DFT results

- C54-titanium disilicide: DFT-PBEsol D(E) averaged from about 0.2 eV below to about 0.2 eV above EF 0.372 states/eV per atom
- Au2MgGeS4 (I-42m): MACE-MPA-0 (machine-learned potential) lowest q = 0 optical phonon frequency ν_opt (minus sign if imaginary) -29.90 cm⁻¹
- TiW₃Co₈ (P4̄m2): PET-OMat-S (machine-learned potential) lowest q = 0 optical phonon frequency ν_opt (minus sign if imaginary) -66.87 cm⁻¹
- HfZrSnTe6 (P3m1): DFT (LDA) volume 29.1 A^3/atom